Calculated properties

Calculations on MoSi2-type Zr₂Pd with r²SCAN yield a phonon-limited resistivity at 300 K along the best direction in r2SCAN of 19.71 μΩ cm, a ratio of the highest to the lowest resistivity by direction in r2SCAN of 1.18, a phonon-limited resistivity at 77 K by Ziman's formula in r2SCAN of 3.92 μΩ cm, a rise of the phonon-limited resistivity with temperature at 300 K in r2SCAN of 0.351 % per K, a Drude lifetime of the electrons at 300 K in r2SCAN of 11.2 fs and a plasma energy in r2SCAN of 4.58 eV.
Calculations on Ba₂Al₂I [P6₃/mmc, hexagonal] with r²SCAN yield a phonon-limited resistivity at 300 K along the best direction in r2SCAN of 73.60 μΩ cm.
With r²SCAN, we obtain for BaNiSn₃ [I4mm, tetragonal] a phonon-limited resistivity at 300 K along the best direction in r2SCAN of 18.49 μΩ cm, a ratio of the highest to the lowest resistivity by direction in r2SCAN of 1.44, a phonon-limited resistivity at 77 K by Ziman's formula in r2SCAN of 4.00 μΩ cm, a rise of the phonon-limited resistivity with temperature at 300 K in r2SCAN of 0.35 % per K, a Drude lifetime of the electrons at 300 K in r2SCAN of 13.5 fs and a plasma energy in r2SCAN of 4.19 eV.
Calculations on LiSr₂PdH₆ [P4/mmm, tetragonal] with r²SCAN yield a phonon-limited resistivity at 300 K along the best direction in r2SCAN of 44.06 μΩ cm, a ratio of the highest to the lowest resistivity by direction in r2SCAN of 2.35, a phonon-limited resistivity at 77 K by Ziman's formula in r2SCAN of 4.99 μΩ cm, a rise of the phonon-limited resistivity with temperature at 300 K in r2SCAN of 0.556 % per K, a Drude lifetime of the electrons at 300 K in r2SCAN of 8.8 fs and a plasma energy in r2SCAN of 3.20 eV.
With r²SCAN, we obtain for Zr₂InC MAX phase a phonon-limited resistivity at 300 K along the best direction in r2SCAN of 11.35 μΩ cm, a ratio of the highest to the lowest resistivity by direction in r2SCAN of 5.58, a phonon-limited resistivity at 77 K by Ziman's formula in r2SCAN of 2.12 μΩ cm, a rise of the phonon-limited resistivity with temperature at 300 K in r2SCAN of 0.39 % per K, a Drude lifetime of the electrons at 300 K of 21.3 fs and a plasma energy in r2SCAN of 3.84 eV.
Calculations on BaPd3Zn2 [P6/mmm] with r²SCAN yield a phonon-limited resistivity at 300 K along the best direction in r2SCAN of 4.99 μΩ cm, a ratio of the highest to the lowest resistivity by direction in r2SCAN of 3.92, a phonon-limited resistivity at 77 K by Ziman's formula in r2SCAN of 1.93 μΩ cm, a rise of the phonon-limited resistivity with temperature at 300 K in r2SCAN of 0.348 % per K, a Drude lifetime of the electrons at 300 K of 20.2 fs and a plasma energy in r2SCAN of 4.94 eV.
Calculations on ZrTa₂Tc₂Os [Cmmm, orthorhombic] with r²SCAN yield a phonon-limited resistivity at 300 K along the best direction in r2SCAN of 4.25 μΩ cm, a ratio of the highest to the lowest resistivity by direction in r2SCAN of 1.45, a phonon-limited resistivity at 77 K by Ziman's formula in r2SCAN of 0.61 μΩ cm, a rise of the phonon-limited resistivity with temperature at 300 K in r2SCAN of 0.374 % per K, a Drude lifetime of the electrons at 300 K in r2SCAN of 40.7 fs and a plasma energy in r2SCAN of 5.00 eV.
With r²SCAN, we obtain for SrPtSb [P-6m2, hexagonal] a phonon-limited resistivity at 300 K along the best direction in r2SCAN of 18.69 μΩ cm.
Calculations on CoAlSb [F-43m] with r²SCAN yield a phonon-limited resistivity at 300 K along the best direction in r2SCAN of 10.13 μΩ cm, a ratio of the highest to the lowest resistivity by direction in r2SCAN of 1, a phonon-limited resistivity at 77 K by Ziman's formula in r2SCAN of 1.20 μΩ cm, a rise of the phonon-limited resistivity with temperature at 300 K in r2SCAN of 0.381 % per K, a Drude lifetime of the electrons at 300 K in r2SCAN of 16.1 fs and a plasma energy in r2SCAN of 5.48 eV.
Calculations on MgNi₂P₂ [I4/mmm, tetragonal] with r²SCAN yield a phonon-limited resistivity at 300 K along the best direction in r2SCAN of 11.60 μΩ cm, a ratio of the highest to the lowest resistivity by direction in r2SCAN of 1.84, a phonon-limited resistivity at 77 K by Ziman's formula in r2SCAN of 2.36 μΩ cm, a rise of the phonon-limited resistivity with temperature at 300 K in r2SCAN of 0.379 % per K, a Drude lifetime of the electrons at 300 K in r2SCAN of 11.4 fs and a plasma energy in r2SCAN of 5.07 eV.
Calculations on ThRuSi₃ [I4mm, tetragonal] with r²SCAN yield a phonon-limited resistivity at 300 K along the best direction in r2SCAN of 22.92 μΩ cm.
With r²SCAN, we obtain for ThSnS [P4/nmm, tetragonal] a phonon-limited resistivity at 300 K along the best direction in r2SCAN of 9.15 μΩ cm, a ratio of the highest to the lowest resistivity by direction in r2SCAN of 13.01, a phonon-limited resistivity at 77 K by Ziman's formula in r2SCAN of 2.23 μΩ cm, a rise of the phonon-limited resistivity with temperature at 300 K in r2SCAN of 0.36 % per K, a Drude lifetime of the electrons at 300 K of 17.9 fs and a plasma energy in r2SCAN of 4.54 eV.
Calculations on tetragonal lanthanum dicarbide [I4/mmm, tetragonal] with r²SCAN yield a phonon-limited resistivity at 300 K along the best direction in r2SCAN of 11.63 μΩ cm, a ratio of the highest to the lowest resistivity by direction in r2SCAN of 1.74, a phonon-limited resistivity at 77 K by Ziman's formula in r2SCAN of 2.25 μΩ cm, a rise of the phonon-limited resistivity with temperature at 300 K in r2SCAN of 0.391 % per K, a Drude lifetime of the electrons at 300 K in r2SCAN of 9.2 fs and a plasma energy in r2SCAN of 5.73 eV.
With r²SCAN, we obtain for CaTl2 [P63/mmc] a phonon-limited resistivity at 300 K along the best direction in r2SCAN of 43.07 μΩ cm, a ratio of the highest to the lowest resistivity by direction in r2SCAN of 1.2, a phonon-limited resistivity at 77 K by Ziman's formula in r2SCAN of 10.32 μΩ cm, a rise of the phonon-limited resistivity with temperature at 300 K in r2SCAN of 0.34 % per K, a Drude lifetime of the electrons at 300 K in r2SCAN of 12.3 fs and a plasma energy in r2SCAN of 2.96 eV.
Calculations on LaPd₂Pt [P4/mmm, tetragonal] with r²SCAN yield a phonon-limited resistivity at 300 K along the best direction in r2SCAN of 7.39 μΩ cm, a ratio of the highest to the lowest resistivity by direction in r2SCAN of 1.32, a phonon-limited resistivity at 77 K by Ziman's formula in r2SCAN of 1.80 μΩ cm, a rise of the phonon-limited resistivity with temperature at 300 K in r2SCAN of 0.35 % per K, a Drude lifetime of the electrons at 300 K in r2SCAN of 25.5 fs and a plasma energy in r2SCAN of 4.67 eV.
With r²SCAN, we obtain for CaRhH₃ [Pm-3m, cubic] a phonon-limited resistivity at 300 K along the best direction in r2SCAN of 1.93 μΩ cm, a ratio of the highest to the lowest resistivity by direction in r2SCAN of 1, a phonon-limited resistivity at 77 K by Ziman's formula in r2SCAN of 0.14 μΩ cm, a rise of the phonon-limited resistivity with temperature at 300 K of 0.72 % per K, a Drude lifetime of the electrons at 300 K in r2SCAN of 66.2 fs and a plasma energy in r2SCAN of 6.19 eV.
With r²SCAN, we obtain for CsRhSb [P4/nmm, tetragonal] a phonon-limited resistivity at 300 K along the best direction in r2SCAN of 30.03 μΩ cm, a ratio of the highest to the lowest resistivity by direction in r2SCAN of 5.87, a phonon-limited resistivity at 77 K by Ziman's formula in r2SCAN of 8.60 μΩ cm, a rise of the phonon-limited resistivity with temperature at 300 K in r2SCAN of 0.346 % per K, a Drude lifetime of the electrons at 300 K in r2SCAN of 16.0 fs and a plasma energy in r2SCAN of 2.72 eV.
Calculations on Nb₂ReTc [Fm-3m, cubic] with r²SCAN yield a phonon-limited resistivity at 300 K along the best direction in r2SCAN of 4.52 μΩ cm, a ratio of the highest to the lowest resistivity by direction in r2SCAN of 1, a phonon-limited resistivity at 77 K by Ziman's formula in r2SCAN of 0.50 μΩ cm, a rise of the phonon-limited resistivity with temperature at 300 K in r2SCAN of 0.381 % per K, a Drude lifetime of the electrons at 300 K in r2SCAN of 34.6 fs and a plasma energy in r2SCAN of 5.59 eV.
Calculations on L12 LuPd₃ with r²SCAN yield a phonon-limited resistivity at 300 K along the best direction in r2SCAN of 8.69 μΩ cm, a ratio of the highest to the lowest resistivity by direction in r2SCAN of 1, a phonon-limited resistivity at 77 K by Ziman's formula in r2SCAN of 1.63 μΩ cm, a rise of the phonon-limited resistivity with temperature at 300 K in r2SCAN of 0.35 % per K, a Drude lifetime of the electrons at 300 K of 23.0 fs and a plasma energy in r2SCAN of 4.95 eV.
Calculations on Pt2BeZn [P4/mmm] with r²SCAN yield a phonon-limited resistivity at 300 K along the best direction in r2SCAN of 3.32 μΩ cm, a ratio of the highest to the lowest resistivity by direction in r2SCAN of 1.33, a phonon-limited resistivity at 77 K by Ziman's formula of 0.66 μΩ cm, a rise of the phonon-limited resistivity with temperature at 300 K in r2SCAN of 0.376 % per K, a Drude lifetime of the electrons at 300 K in r2SCAN of 20.6 fs and a plasma energy in r2SCAN of 7.73 eV.
With r²SCAN, we obtain for Heusler Au₂HfIn a phonon-limited resistivity at 300 K along the best direction in r2SCAN of 19.20 μΩ cm, a ratio of the highest to the lowest resistivity by direction in r2SCAN of 1, a phonon-limited resistivity at 77 K by Ziman's formula in r2SCAN of 4.42 μΩ cm, a rise of the phonon-limited resistivity with temperature at 300 K in r2SCAN of 0.34 % per K, a Drude lifetime of the electrons at 300 K in r2SCAN of 7.8 fs and a plasma energy in r2SCAN of 5.73 eV.
Calculations on RhPdBe2 [P4/mmm] with r²SCAN yield a phonon-limited resistivity at 300 K along the best direction in r2SCAN of 4.65 μΩ cm, a ratio of the highest to the lowest resistivity by direction in r2SCAN of 1.04, a phonon-limited resistivity at 77 K by Ziman's formula in r2SCAN of 0.50 μΩ cm, a rise of the phonon-limited resistivity with temperature at 300 K in r2SCAN of 0.42 % per K, a Drude lifetime of the electrons at 300 K in r2SCAN of 23.9 fs and a plasma energy in r2SCAN of 6.56 eV.
With r²SCAN, we obtain for D022 NbGa₃ a phonon-limited resistivity at 300 K along the best direction in r2SCAN of 23.62 μΩ cm, a ratio of the highest to the lowest resistivity by direction in r2SCAN of 1.03, a phonon-limited resistivity at 77 K by Ziman's formula of 2.97 μΩ cm, a rise of the phonon-limited resistivity with temperature at 300 K in r2SCAN of 0.38 % per K, a Drude lifetime of the electrons at 300 K in r2SCAN of 45.0 fs and a plasma energy in r2SCAN of 2.14 eV.
Calculations on LaSiH [Cmcm, orthorhombic] with r²SCAN yield a phonon-limited resistivity at 300 K along the best direction in r2SCAN of 24.29 μΩ cm.